Simulation summary

When the (0001) surface of Pu2O3 (P-3m1) (11.7 Å film) is calculated with DFT (r2SCAN) (remark: doubtful: it includes the strain energy of another functional's geometry), the specific surface energy is 0.8 J/m2.

When In substituting for Mg (site 1 of 2) in high-pressure clinoenstatite (MgSiO3) (C2/c) (1 in 12) is calculated with DFT (LDA) (remark: doubtful: it includes the strain energy of another functional's geometry), the substitution energy E_sub is 6.0 eV.